Simulation summary

We ran RS-DDH on substitutional Co on the Cu site in Sr2CuO2At in R-3m (sublattice concentration 1/4) and found that its theoretical largest eigenvalue gap in the neighborhood of the Fermi level is 3.764 eV, its theoretical HOMO-LUMO gap is 3.764 eV, its net μ_spin per cell is 2 μB and its highest spin magnetic moment among all atomic sites is 1.980 μB. We ran DFT-HSE06 on MnZn3Te4 in P-42m and found that its theoretical largest eigenvalue gap in the neighborhood of the Fermi level is 2.245 eV, its theoretical HOMO-LUMO gap is 2.245 eV and its highest spin magnetic moment among all atomic sites is 4.608 μB.